Compound, Space group, Method, ΔEf [eV atom⁻¹]
MoMnGa, I4mm, r2SCAN, -0.1